Relaxed structures from a DFT study of an O vacancy holding one H in amorphous In-Si oxide (In:Si = 14:1)

They can include metastable forms and reference structures, such as a clean host or a free molecule. Learned potentials proposed many of the starting structures, and made any amorphous part.

A periodic cell (HIn56O91Si4, charge +1), relaxed in r2SCAN:
152
Lattice="12.577 0 0 0 12.577 0 0 0 12.577" pbc="T T T"
In 0.241 3.533 0.197
In 3.167 9.04 0.343
In 4.21 12.205 0.393
O 7.243 1.703 0.626
O 4.998 4.129 0.65
O 3.238 6.655 0.555
O 7.362 11.396 0.647
In 9.049 2.841 0.693
O 2.237 3.352 0.669
O 7.692 8.64 0.667
O 11.34 7.347 0.837
O 12.321 11.496 0.753
O 7.695 4.501 0.89
In 1.082 6.726 0.867
O 1.228 8.758 0.868
In 11.806 9.433 0.876
O 2.496 11.092 0.883
O 12.166 1.782 1.001
O 4.263 1.617 1.092
O 9.762 0.897 1.742
O 0.273 5.001 1.707
In 6.011 9.929 1.684
In 10.74 5.505 1.775
O 9.864 10.297 1.852
In 4.247 5.567 2.007
O 4.332 8.71 2.15
O 8.985 6.471 2.343
O 5.072 11.795 2.32
In 8.452 11.965 2.319
In 5.968 1.572 2.359
In 2.703 2.328 2.488
O 9.803 3.702 2.489
In 8.837 8.474 2.476
In 1.052 11.364 2.492
In 11.237 2.007 2.933
O 12.361 9.592 2.97
In 7.822 4.927 3.063
O 1.488 7.007 3.142
O 2.14 0.425 3.207
O 5.851 6.252 3.246
O 3.231 4.281 3.292
O 7.474 9.969 3.266
O 6.573 3.322 3.432
O 7.276 0.466 3.65
O 0.622 2.774 3.566
In 2.944 8.429 3.61
O 12.028 12.515 3.586
In 1.164 4.887 3.693
In 10.838 10.686 3.9
O 4.385 1.599 3.99
O 11.682 5.775 3.97
In 12.193 7.813 4.113
O 2.29 10.32 4.08
In 3.861 12.011 4.088
O 10.049 8.522 4.264
Si 5.528 6.609 4.827
O 9.31 11.824 4.821
In 0.772 0.978 4.933
O 10.245 2.476 4.861
O 3.965 7.144 4.947
In 5.168 3.225 5.036
O 8.533 5.581 5.013
In 8.477 1.396 5.07
In 7.264 10.834 5.177
O 5.151 10.884 5.325
In 10.556 5.039 5.53
O 6.486 7.708 5.562
O 5.72 5.196 5.651
O 11.814 10.425 5.749
O 1.759 5.229 5.765
In 8.722 7.709 5.849
O 0.867 8.097 5.782
O 2.419 12.257 5.895
O 1.71 2.534 6.056
In 1.344 10.315 6.129
O 7.031 2.503 6.198
H 7.108 12.261 6.401
O 12.058 0.741 6.61
O 12.183 4.007 6.588
O 8.457 9.703 6.61
Si 1.232 3.969 6.662
In 7.527 4.588 6.714
O 10.571 6.897 6.745
In 2.647 7.003 6.715
In 10.582 11.815 6.692
O 4.309 3.002 6.92
In 3.131 1.325 7.026
In 10.792 2.413 6.981
O 3.019 9.213 7.131
O 9.197 0.916 7.197
O 9.55 4.206 7.199
In 4.515 10.716 7.301
O 7.894 6.656 7.641
In 12.21 7.991 7.566
O 4.848 0.242 7.817
In 6.846 1.021 7.803
O 4.231 6.277 7.91
In 5.962 7.413 7.934
O 0.494 9.942 8.092
O 1.821 4.1 8.175
O 6.03 9.542 8.223
O 1.397 7.142 8.495
In 4.155 4.183 8.639
O 6.412 4.293 8.559
In 8.11 10.255 8.606
O 2.081 0.77 8.717
In 9.644 6.102 8.691
O 10.162 11.233 8.693
O 11.047 2.059 9.046
O 7.593 12.169 9.232
O 11.072 8.279 9.258
In 2.172 9.204 9.257
O 3.751 10.777 9.365
In 9.517 0.625 9.544
O 11.438 5.447 9.542
In 0.457 1.538 9.588
O 7.5 2.048 9.587
In 3.889 0.36 9.813
Si 7.324 3.662 9.759
O 8.774 4.35 9.775
In 1.082 5.326 9.76
In 11.679 10.283 9.817
O 4.279 2.463 9.98
O 5.834 7.499 10.083
O 3.212 4.933 10.448
In 5.328 9.714 10.373
In 10.68 3.704 10.485
O 7.596 9.552 10.547
O 0.376 3.337 10.67
O 9.213 6.823 10.706
O 12.152 12.541 10.703
O 3.403 8.449 10.826
O 0.936 9.978 10.785
O 6.521 3.95 11.14
In 4.207 6.558 11.156
In 11.2 7.217 11.163
O 5.378 12.399 11.201
O 9.787 2.004 11.447
O 0.555 6.404 11.449
In 7.477 7.491 11.446
O 9.3 12.095 11.438
In 7.287 0.373 11.605
O 2.681 0.602 11.565
O 10.717 9.471 11.644
In 1.241 11.717 11.825
In 3.678 2.857 11.902
In 8.81 10.181 12.196
O 6.038 6.255 12.391
O 4.953 10.041 12.411
In 10.96 0.428 12.539
O 10.757 4.336 12.518
Si 6.382 4.665 12.575

A periodic cell (HIn56O91Si4, charge +1), relaxed in HSE06:
152
Lattice="12.577 0 0 0 12.577 0 0 0 12.577" pbc="T T T"
In 0.228 3.547 0.191
In 3.165 9.063 0.342
In 4.202 12.21 0.417
O 2.212 3.294 0.649
O 4.993 4.13 0.609
O 3.25 6.651 0.562
O 7.706 8.642 0.646
O 7.26 1.704 0.689
In 9.056 2.85 0.707
O 7.388 11.382 0.668
O 11.328 7.36 0.816
O 1.217 8.752 0.804
O 12.32 11.508 0.764
O 7.682 4.492 0.902
In 1.091 6.732 0.851
In 11.805 9.442 0.877
O 2.486 11.095 0.897
O 12.123 1.817 0.998
O 4.264 1.617 1.135
O 9.771 0.88 1.74
O 0.268 5.024 1.694
In 6.011 9.939 1.676
In 10.734 5.519 1.757
O 9.867 10.289 1.884
In 4.246 5.531 1.992
O 4.322 8.742 2.133
O 8.982 6.473 2.347
O 5.064 11.786 2.328
In 8.475 11.956 2.331
In 5.974 1.574 2.394
In 2.686 2.328 2.494
O 9.81 3.715 2.482
In 8.837 8.475 2.474
In 1.053 11.372 2.506
In 11.23 1.999 2.935
O 12.37 9.592 2.963
In 7.834 4.918 3.069
O 1.49 7.03 3.134
O 2.15 0.427 3.217
O 3.172 4.287 3.236
O 5.818 6.23 3.242
O 7.458 9.944 3.261
O 6.571 3.329 3.445
O 7.298 0.453 3.648
O 0.612 2.773 3.564
In 2.964 8.426 3.604
O 12.045 12.506 3.593
In 1.146 4.895 3.679
In 10.852 10.674 3.909
O 4.403 1.596 4.011
O 11.688 5.794 3.981
In 12.213 7.822 4.109
O 2.303 10.308 4.089
In 3.862 12.016 4.1
O 10.055 8.509 4.266
O 10.238 2.403 4.842
Si 5.516 6.579 4.826
O 9.316 11.782 4.829
In 0.771 0.987 4.933
O 8.548 5.585 5.015
O 3.962 7.141 4.95
In 8.487 1.343 5.093
In 5.22 3.171 5.087
In 7.264 10.818 5.166
O 5.158 10.912 5.348
In 10.574 5.093 5.557
O 5.727 5.164 5.639
O 6.483 7.668 5.555
O 1.746 5.233 5.75
O 11.833 10.454 5.747
In 8.714 7.703 5.845
O 0.855 8.097 5.794
O 2.403 12.266 5.899
O 1.712 2.539 6.057
In 1.351 10.311 6.13
O 7.053 2.493 6.208
H 7.12 12.29 6.357
O 12.07 0.762 6.613
Si 1.225 3.974 6.647
O 12.176 4.001 6.561
O 8.405 9.673 6.607
In 7.539 4.592 6.712
In 2.645 7.001 6.717
In 10.616 11.832 6.7
O 10.563 6.918 6.78
O 4.309 2.973 6.947
In 10.787 2.416 6.964
In 3.098 1.321 7.052
O 3.017 9.232 7.145
O 9.223 0.901 7.18
O 9.556 4.203 7.172
In 4.524 10.715 7.315
O 7.892 6.645 7.639
In 12.226 7.991 7.586
O 4.827 0.241 7.829
In 6.818 1.011 7.79
O 4.248 6.272 7.867
In 5.965 7.404 7.93
O 0.497 9.937 8.086
O 1.802 4.119 8.159
O 6.017 9.521 8.221
O 1.41 7.15 8.492
In 4.151 4.186 8.639
O 6.416 4.293 8.561
In 8.092 10.259 8.587
In 9.64 6.099 8.698
O 10.168 11.229 8.688
O 2.077 0.799 8.758
O 11.019 2.047 9.042
O 7.582 12.162 9.172
O 11.128 8.279 9.293
In 2.177 9.225 9.256
O 3.781 10.783 9.382
In 9.473 0.626 9.521
O 7.535 2.048 9.525
O 11.427 5.44 9.54
In 0.424 1.54 9.589
Si 7.342 3.65 9.74
In 3.901 0.366 9.831
O 8.782 4.355 9.758
In 1.078 5.33 9.752
In 11.681 10.281 9.816
O 4.246 2.479 10.003
O 5.825 7.507 10.082
O 3.204 4.988 10.393
In 5.321 9.675 10.369
In 10.674 3.7 10.487
O 7.593 9.556 10.53
O 0.35 3.333 10.667
O 9.214 6.851 10.685
O 12.156 12.567 10.735
O 3.398 8.454 10.835
O 0.949 10.034 10.754
O 6.575 3.886 11.147
In 4.2 6.564 11.165
In 11.201 7.204 11.167
O 5.386 12.507 11.258
In 7.48 7.495 11.433
O 9.266 12.118 11.425
O 9.771 2.021 11.467
O 0.542 6.374 11.452
O 2.705 0.571 11.587
In 7.295 0.378 11.692
O 10.716 9.509 11.653
In 1.232 11.73 11.845
In 3.685 2.796 11.934
In 8.805 10.184 12.172
O 6.059 6.224 12.333
O 4.952 10.069 12.397
In 10.952 0.443 12.534
O 10.757 4.359 12.509
Si 6.393 4.642 12.553

A periodic cell (HIn56O91Si4, charge +1), relaxed in r2SCAN:
152
Lattice="12.577 0 0 0 12.577 0 0 0 12.577" pbc="T T T"
In 10.985 0.417 0.086
In 0.231 3.538 0.144
Si 6.347 4.73 0.109
In 3.135 8.967 0.301
O 3.156 6.639 0.397
In 4.268 12.107 0.423
O 7.31 1.802 0.507
In 9.119 2.903 0.65
O 2.22 3.256 0.598
O 7.69 8.613 0.693
O 7.296 11.407 0.699
O 1.196 8.727 0.779
O 2.497 11.043 0.839
O 12.373 11.516 0.75
O 4.383 1.533 0.939
O 5.044 4.124 0.861
O 7.7 4.533 0.937
In 1.059 6.703 0.856
O 11.329 7.363 0.855
In 11.825 9.455 0.863
O 12.164 1.826 1.035
O 0.271 4.975 1.685
In 5.971 9.782 1.727
O 9.744 0.932 1.808
In 10.777 5.505 1.766
O 9.861 10.301 1.817
In 4.285 5.873 1.975
O 4.316 8.361 2.126
In 6.036 1.906 2.2
O 9.043 6.48 2.33
O 4.923 11.521 2.385
In 8.389 12.011 2.353
In 2.695 2.461 2.477
O 9.858 3.724 2.461
In 8.89 8.464 2.468
In 1.159 11.413 2.496
O 12.408 9.624 2.948
In 11.257 2.061 2.961
O 3.128 4.553 3.121
In 7.89 4.999 3.105
O 1.418 7.071 3.128
O 7.416 9.774 3.248
O 2.241 0.492 3.251
O 5.953 6.249 3.304
O 12.071 12.536 3.539
O 7.098 0.53 3.559
O 4.455 2.093 3.599
O 0.632 2.803 3.604
In 2.911 8.432 3.633
O 6.976 3.246 3.66
In 1.141 4.946 3.706
In 10.88 10.736 3.819
O 11.673 5.788 3.988
In 12.165 7.844 4.118
O 2.368 10.34 4.078
In 3.947 12.069 4.155
O 10.051 8.525 4.276
O 9.161 11.704 4.571
In 8.241 1.719 4.827
O 10.151 2.564 4.826
Si 5.57 6.642 4.861
In 0.749 0.941 4.976
O 3.999 7.159 4.957
In 5.182 3.258 5.102
O 8.562 5.631 5.068
In 7.336 10.642 5.11
O 5.354 10.93 5.449
H 4.403 0.753 5.473
In 10.57 4.996 5.554
O 6.516 7.751 5.612
O 5.737 5.229 5.691
O 11.727 10.393 5.716
O 1.73 5.185 5.805
O 0.875 8.086 5.778
In 8.773 7.71 5.874
O 2.194 12.166 5.971
O 1.69 2.451 6.109
In 1.274 10.284 6.133
O 6.933 2.555 6.306
O 11.846 0.659 6.518
O 12.142 3.9 6.571
In 10.368 11.719 6.594
Si 1.195 3.896 6.673
In 2.662 6.971 6.716
O 8.547 9.807 6.659
In 7.518 4.634 6.774
O 10.579 6.86 6.76
O 8.902 0.778 6.874
In 3.241 1.227 6.933
In 10.635 2.319 6.91
O 4.222 3.063 6.924
O 3.045 9.196 7.124
O 9.511 4.157 7.219
In 4.559 10.689 7.345
In 12.222 7.899 7.582
O 7.911 6.703 7.676
O 5.04 0.207 7.905
In 6.965 1.121 7.931
O 4.231 6.296 7.956
In 5.965 7.421 7.991
O 0.461 9.846 8.085
O 1.755 4.041 8.197
O 6.094 9.553 8.286
O 1.407 7.096 8.496
O 6.384 4.336 8.603
O 2.166 0.801 8.676
In 4.124 4.159 8.655
In 9.627 6.122 8.745
In 8.142 10.266 8.7
O 10.199 11.173 8.682
O 11.02 1.995 8.954
In 2.193 9.199 9.219
O 11.036 8.187 9.263
O 3.741 10.781 9.339
O 7.797 12.253 9.303
In 0.492 1.533 9.491
O 11.413 5.401 9.505
In 1.052 5.291 9.749
In 3.94 0.358 9.81
In 9.82 0.449 9.756
O 7.332 2.093 9.783
Si 7.245 3.716 9.848
O 8.73 4.332 9.815
In 11.687 10.174 9.801
O 4.344 2.449 10.005
O 5.862 7.475 10.124
In 10.666 3.658 10.418
O 3.189 4.905 10.437
In 5.343 9.804 10.425
O 0.331 3.288 10.627
O 7.598 9.572 10.61
O 0.95 9.986 10.749
O 12.099 12.57 10.653
O 9.175 6.802 10.76
O 3.431 8.469 10.763
In 4.193 6.554 11.075
O 5.433 12.176 11.141
O 6.426 4.142 11.188
In 11.159 7.18 11.213
O 9.881 1.959 11.44
In 7.289 0.397 11.548
O 2.724 0.546 11.539
O 0.484 6.311 11.458
In 7.445 7.478 11.508
O 10.71 9.45 11.642
O 9.332 12.07 11.598
In 1.248 11.725 11.782
In 3.73 2.822 11.912
In 8.795 10.178 12.285
O 10.733 4.348 12.465
O 5.95 6.318 12.543
O 4.945 9.926 12.477

A periodic cell (HIn56O91Si4, charge +1), relaxed in HSE06:
152
Lattice="12.577 0 0 0 12.577 0 0 0 12.577" pbc="T T T"
In 10.981 0.424 0.018
In 0.242 3.524 0.136
Si 6.376 4.686 0.067
In 3.142 8.971 0.321
O 3.178 6.64 0.404
In 4.241 12.09 0.462
O 7.322 1.811 0.577
O 2.215 3.17 0.596
In 9.134 2.905 0.65
O 7.706 8.61 0.672
O 1.189 8.715 0.73
O 5.039 4.124 0.791
In 1.066 6.705 0.824
O 11.325 7.374 0.825
O 7.341 11.378 0.776
O 12.36 11.526 0.767
In 11.833 9.464 0.876
O 2.479 11.025 0.884
O 4.429 1.502 0.982
O 12.132 1.832 1.005
O 7.693 4.519 0.953
O 0.273 4.99 1.651
In 10.778 5.506 1.724
In 5.973 9.774 1.741
O 9.767 0.904 1.768
O 9.863 10.276 1.839
In 4.279 5.818 1.956
O 4.306 8.385 2.126
In 6.051 1.899 2.261
O 9.057 6.471 2.327
O 9.883 3.723 2.44
O 4.92 11.498 2.41
In 8.449 12.009 2.407
In 2.68 2.458 2.507
In 8.896 8.451 2.463
In 1.139 11.427 2.52
In 11.259 2.044 2.933
O 12.418 9.626 2.958
O 3.071 4.56 3.066
In 7.902 5 3.102
O 1.415 7.088 3.12
O 2.25 0.483 3.263
O 5.916 6.22 3.296
O 7.386 9.671 3.272
O 7.142 0.549 3.561
O 4.458 2.18 3.603
O 0.632 2.797 3.583
In 2.918 8.424 3.633
O 12.071 12.524 3.564
O 7.006 3.257 3.68
In 1.12 4.952 3.686
In 10.886 10.701 3.854
O 11.682 5.791 3.99
In 12.184 7.837 4.113
O 2.375 10.325 4.105
In 3.928 12.014 4.174
O 10.074 8.498 4.272
O 9.144 11.629 4.558
In 8.252 1.748 4.829
O 10.172 2.513 4.795
Si 5.556 6.623 4.856
In 0.739 0.958 4.977
O 3.992 7.159 4.964
In 5.184 3.243 5.149
O 8.576 5.642 5.063
In 7.337 10.559 5.115
H 4.349 0.739 5.436
O 5.383 10.939 5.486
In 10.587 5.038 5.569
O 6.512 7.717 5.604
O 5.739 5.209 5.681
O 1.722 5.204 5.781
O 0.85 8.106 5.793
O 11.715 10.438 5.751
In 8.778 7.692 5.874
O 2.137 12.182 5.99
O 1.692 2.477 6.094
In 1.266 10.291 6.152
O 6.928 2.555 6.299
O 11.867 0.704 6.539
O 12.142 3.916 6.556
In 10.396 11.78 6.625
Si 1.194 3.921 6.657
In 2.658 6.98 6.728
O 8.52 9.732 6.664
O 8.914 0.797 6.842
In 7.522 4.645 6.769
O 10.578 6.874 6.794
In 10.637 2.34 6.895
In 3.185 1.221 6.956
O 4.231 3.022 6.966
O 3.035 9.22 7.147
O 9.505 4.144 7.166
In 4.571 10.682 7.367
In 12.224 7.932 7.605
O 7.907 6.684 7.678
O 4.969 0.219 7.894
In 6.897 1.108 7.867
O 4.251 6.291 7.919
In 5.968 7.418 7.986
O 0.462 9.872 8.094
O 1.755 4.085 8.173
O 6.085 9.53 8.286
O 1.409 7.123 8.49
O 6.403 4.318 8.608
O 2.148 0.853 8.73
In 4.129 4.151 8.67
In 8.135 10.251 8.68
O 10.17 11.25 8.701
In 9.631 6.148 8.753
O 10.96 1.977 8.957
In 2.191 9.226 9.234
O 7.684 12.207 9.155
O 11.062 8.25 9.282
O 3.771 10.785 9.362
In 0.417 1.505 9.493
O 11.417 5.418 9.489
O 7.508 2.082 9.648
In 9.554 0.57 9.693
In 1.052 5.306 9.733
In 3.94 0.359 9.829
Si 7.316 3.691 9.807
O 8.77 4.373 9.787
In 11.678 10.257 9.8
O 4.354 2.448 10.05
O 5.854 7.508 10.119
In 10.683 3.676 10.417
O 3.189 4.957 10.387
In 5.346 9.787 10.434
O 0.312 3.282 10.614
O 7.601 9.591 10.606
O 9.196 6.854 10.742
O 0.946 10.028 10.728
O 12.146 12.568 10.71
O 3.423 8.481 10.783
In 4.192 6.571 11.072
O 6.535 4.008 11.194
In 11.179 7.232 11.195
O 5.442 12.203 11.185
O 9.867 1.981 11.437
O 0.482 6.323 11.435
In 7.455 7.492 11.485
O 9.25 12.097 11.541
O 2.777 0.483 11.584
O 10.724 9.51 11.653
In 7.252 0.328 11.752
In 1.252 11.718 11.819
In 3.765 2.751 11.965
In 8.811 10.176 12.283
O 5.992 6.265 12.444
O 10.744 4.345 12.455
O 4.949 9.939 12.487

A periodic cell (HIn56O91Si4, charge +1), relaxed in r2SCAN:
152
Lattice="12.577 0 0 0 12.577 0 0 0 12.577" pbc="T T T"
Si 6.312 4.846 0.018
In 0.239 3.524 0.173
In 3.101 8.996 0.305
O 3.132 6.621 0.448
In 4.246 12.124 0.465
O 7.237 1.825 0.612
In 9.053 2.912 0.609
O 7.718 8.63 0.604
O 2.211 3.281 0.701
O 4.988 4.175 0.674
O 7.279 11.395 0.702
O 7.674 4.586 0.807
In 1.021 6.731 0.821
O 11.297 7.36 0.819
O 1.164 8.76 0.829
O 12.317 11.518 0.778
In 11.762 9.46 0.889
O 2.475 11.074 0.931
O 12.16 1.786 0.991
O 4.272 1.566 1.114
O 9.731 0.93 1.675
O 0.265 4.998 1.678
In 5.963 9.747 1.682
In 10.754 5.498 1.756
O 9.818 10.29 1.809
In 4.277 5.783 1.982
O 4.262 8.445 2.102
In 5.969 1.875 2.287
O 9.022 6.464 2.322
In 8.367 12.063 2.311
O 9.756 3.721 2.449
In 8.874 8.449 2.417
O 4.987 11.551 2.385
In 2.711 2.358 2.543
In 1.049 11.382 2.538
In 11.183 2.043 2.869
In 7.818 4.996 3.039
O 12.34 9.632 2.979
O 1.428 7.041 3.125
O 3.24 4.396 3.231
O 5.897 6.355 3.28
O 7.292 9.528 3.259
O 2.12 0.427 3.369
O 6.438 3.552 3.402
O 7.204 0.731 3.501
O 0.609 2.823 3.525
In 2.901 8.416 3.614
O 11.947 12.57 3.598
In 1.179 4.936 3.667
In 10.774 10.713 3.876
O 4.358 1.679 3.955
O 11.683 5.777 3.964
In 12.164 7.834 4.129
O 2.334 10.322 4.101
In 3.972 12.05 4.142
O 10.049 8.512 4.27
O 8.967 11.627 4.373
O 10.254 2.521 4.814
In 0.691 1.11 4.872
Si 5.55 6.664 4.856
In 8.482 1.322 4.986
In 5.125 3.3 5.035
O 8.556 5.564 5.013
O 3.978 7.183 4.975
In 7.312 10.406 5.109
In 10.581 4.954 5.498
O 5.455 11.154 5.457
O 6.494 7.777 5.619
O 5.74 5.253 5.684
O 11.883 10.438 5.652
O 1.758 5.225 5.765
O 0.872 8.089 5.789
In 8.775 7.616 5.865
O 1.813 2.529 5.981
O 7.027 2.462 6.101
In 1.431 10.265 6.117
O 2.84 12.03 6.096
O 12.204 3.89 6.519
Si 1.251 3.932 6.628
O 8.528 9.633 6.643
O 9.421 0.577 6.717
O 12.29 0.758 6.697
In 7.536 4.519 6.697
In 2.673 6.983 6.741
O 10.589 6.839 6.767
In 10.751 2.313 6.927
O 4.314 3.034 6.928
In 10.933 11.736 6.873
In 3.174 1.32 7.037
O 3.074 9.181 7.149
O 9.567 4.16 7.188
In 4.491 10.847 7.294
O 7.845 6.553 7.645
In 12.216 7.96 7.586
O 4.947 0.381 7.908
O 4.271 6.26 7.94
In 5.963 7.48 7.93
In 6.756 1.436 8.04
O 0.467 9.983 8.045
O 1.804 4.059 8.154
O 6.024 9.605 8.202
H 8.569 2.007 8.346
O 6.447 3.907 8.508
O 1.404 7.135 8.491
In 8.091 10.341 8.587
O 2.135 0.79 8.735
In 4.132 4.178 8.666
In 9.594 5.988 8.679
O 10.187 11.268 8.774
O 11.073 2.002 8.975
O 7.59 12.29 9.04
In 2.183 9.251 9.223
O 11.123 8.304 9.285
O 3.741 10.831 9.335
In 0.461 1.517 9.531
O 11.415 5.41 9.49
In 9.45 0.68 9.56
In 1.064 5.316 9.739
O 8.734 4.228 9.83
In 3.915 0.38 9.864
Si 7.241 3.642 9.93
In 11.688 10.285 9.886
O 4.257 2.491 10.042
O 5.832 7.519 10.078
O 7.121 2.055 10.239
In 10.713 3.667 10.438
O 3.165 4.967 10.416
In 5.332 9.819 10.383
O 7.577 9.617 10.524
O 0.376 3.316 10.647
O 9.167 6.805 10.645
O 12.181 12.548 10.721
O 3.399 8.486 10.775
O 0.978 10.022 10.771
O 6.368 4.482 11.018
In 4.185 6.59 11.101
In 11.141 7.219 11.151
O 5.385 12.218 11.205
O 9.855 1.995 11.41
O 0.475 6.374 11.42
In 7.447 7.512 11.419
O 9.212 12.135 11.443
O 2.742 0.576 11.627
In 7.217 0.429 11.673
O 10.683 9.495 11.652
In 1.254 11.743 11.864
In 3.673 2.847 11.962
In 8.767 10.228 12.21
O 4.916 9.948 12.45
In 10.95 0.426 12.525
O 10.745 4.337 12.486
O 5.921 6.442 12.574

A periodic cell (HIn56O91Si4, charge +1), relaxed in HSE06:
152
Lattice="12.577 0 0 0 12.577 0 0 0 12.577" pbc="T T T"
In 0.235 3.548 0.175
In 3.103 9.031 0.324
O 3.153 6.632 0.493
In 4.229 12.141 0.475
O 7.245 1.844 0.648
In 9.058 2.926 0.612
O 4.986 4.181 0.632
O 7.729 8.645 0.576
O 2.196 3.242 0.697
O 7.309 11.402 0.722
O 7.667 4.589 0.812
In 1.032 6.745 0.813
O 11.282 7.37 0.797
O 1.146 8.762 0.753
O 12.311 11.53 0.788
In 11.752 9.471 0.889
O 12.124 1.826 0.984
O 2.461 11.09 0.95
O 4.274 1.576 1.149
O 9.739 0.928 1.667
O 0.254 5.028 1.671
In 10.741 5.514 1.738
In 5.964 9.795 1.668
O 9.821 10.279 1.829
In 4.253 5.685 1.983
O 4.249 8.562 2.1
In 5.978 1.846 2.318
O 9.013 6.467 2.335
In 8.403 12.062 2.319
O 9.758 3.735 2.439
In 8.863 8.451 2.407
O 4.992 11.594 2.386
In 2.701 2.35 2.558
In 1.038 11.39 2.555
In 11.175 2.048 2.862
In 7.822 4.981 3.039
O 12.342 9.633 2.973
O 1.43 7.062 3.123
O 3.173 4.376 3.201
O 7.274 9.507 3.247
O 5.837 6.323 3.266
O 2.118 0.429 3.392
O 6.429 3.548 3.398
O 7.249 0.734 3.508
O 0.595 2.828 3.521
In 2.924 8.409 3.614
O 11.952 12.566 3.594
In 1.153 4.947 3.661
In 10.779 10.7 3.89
O 4.371 1.667 3.972
O 11.686 5.793 3.978
In 12.174 7.843 4.127
O 2.333 10.306 4.114
In 3.968 12.043 4.153
O 10.053 8.5 4.269
O 8.965 11.595 4.369
O 10.263 2.484 4.8
In 0.67 1.134 4.86
Si 5.531 6.623 4.85
In 8.515 1.293 5.002
O 8.567 5.555 5.012
O 3.968 7.168 4.981
In 5.188 3.227 5.081
In 7.304 10.391 5.086
In 10.596 4.987 5.519
O 5.461 11.146 5.46
O 6.489 7.723 5.605
O 11.9 10.475 5.65
O 5.748 5.208 5.662
O 1.748 5.226 5.755
O 0.85 8.084 5.801
In 8.767 7.601 5.858
O 1.813 2.529 5.983
O 7.051 2.443 6.107
In 1.438 10.246 6.117
O 2.86 12.014 6.116
O 12.204 3.889 6.502
Si 1.25 3.934 6.619
O 8.476 9.596 6.631
O 9.475 0.57 6.708
O 12.316 0.78 6.692
In 7.549 4.516 6.696
In 2.671 6.976 6.748
O 10.576 6.851 6.796
In 10.762 2.317 6.923
O 4.312 3.003 6.949
In 10.996 11.755 6.908
In 3.145 1.308 7.056
O 9.575 4.155 7.167
O 3.068 9.183 7.166
In 4.495 10.849 7.298
O 7.841 6.532 7.646
In 12.225 7.954 7.604
O 4.933 0.384 7.924
O 4.291 6.243 7.895
In 5.963 7.468 7.92
In 6.741 1.43 8.037
O 0.466 9.973 8.035
O 1.793 4.073 8.144
O 6.009 9.581 8.19
H 8.572 2.006 8.331
O 6.461 3.877 8.498
O 1.409 7.134 8.488
In 8.07 10.335 8.557
In 4.126 4.175 8.667
In 9.588 5.972 8.682
O 2.132 0.814 8.768
O 10.206 11.26 8.773
O 7.603 12.28 8.946
O 11.072 1.989 8.974
In 2.189 9.27 9.225
O 11.183 8.292 9.326
O 3.772 10.831 9.346
In 9.426 0.678 9.539
O 11.405 5.401 9.493
In 0.453 1.525 9.557
In 1.065 5.321 9.735
O 8.746 4.214 9.811
In 3.923 0.385 9.878
Si 7.261 3.616 9.914
In 11.686 10.273 9.896
O 4.23 2.507 10.068
O 5.818 7.535 10.073
O 7.137 2.031 10.228
In 10.716 3.658 10.442
O 3.167 5.027 10.371
In 5.322 9.776 10.373
O 7.57 9.63 10.499
O 9.165 6.823 10.624
O 0.365 3.32 10.655
O 0.99 10.083 10.733
O 12.188 0.002 10.756
O 3.381 8.49 10.796
O 6.403 4.453 11.009
In 4.179 6.606 11.13
In 11.141 7.192 11.157
O 5.386 12.302 11.252
O 9.846 2.009 11.421
O 0.463 6.328 11.435
In 7.45 7.525 11.399
O 9.181 12.16 11.425
O 2.748 0.559 11.64
In 7.22 0.461 11.721
O 10.675 9.533 11.66
In 1.243 11.753 11.885
In 3.675 2.798 11.993
In 8.758 10.244 12.185
O 4.914 9.984 12.43
In 10.947 0.446 12.518
O 10.738 4.354 12.48
O 5.941 6.435 12.525
Si 6.324 4.844 12.571
